Calculated properties

Crystal, System, Method, Remark, Result
(101) surface of α-cristobalite SiO₂ with 4.9 Q³ silanols per nm², "reaction O-GeI3* + H → O-GeI2* + HI (ligand's removal by a hydrogen atom; following O-H* + GeI4 → O-GeI3* + HI; the grafted Ge is bonded to one O of the surface), 1.63 nm² cell", HSE06-D3(BJ)//r2SCAN+rVV10 with a CCSD(T) cluster correction, not checked against measurements, ΔE_rxn (separated reactants → separated products) -0.50 eV; reaction energy from isolated reactants to adsorbed products (before desorption) -0.91 eV; ΔE_des (gaseous product) 0.41 eV
decomposition step of surface-bound cyclic C(CH₂)CHCHCHCH to cyclic C(CH)CHCHCHCH plus adsorbed H on Hf/N-terminated HfN(100), -, RPBE//rev-vdW-DF2, not checked against measurements, ΔEr (each adsorbed species calculated separately) 0.79 eV